Computed values

Q: What does B3LYP-D4/C-PCM with no outer waters give for [Fe(CH<sub>2</sub>N<sub>5</sub>)<sub>2</sub>(H<sub>2</sub>O)<sub>4</sub>] in water (octahedral, quintet, ligand bound by 2 ring N; ligand, in any protonation state: 5-aminotetrazolate)?
A: The highest normal-mode frequency (harmonic) is 3828 cm^-1.

Task: estimate the HSE06-D3(BJ)//r²SCAN+rVV10 result for the reaction CaBr* + F* + SiBr4(g) → CaBr2* + SiFBr3(g) at a top Ca atom (originally bonded to 7 F) on CaF<sub>2</sub> surface with (111) orientation (simulation cell with a 1.52 nm² cross-section parallel to the surface) (remark: not checked against measurements; a state may be metastable).
Answer: energy of reaction for ligand uptake -0.73 eV